Simulation summary

| Crystal | Space group | System | Method | Lowest optical phonon at the zone centre (negative if imaginary) [cm⁻¹] |
|---|---|---|---|---|
| VN | P63/mmc | +0.5% biaxial strain in the (0001) plane | GFN1-xTB (tight binding) | 189.2 |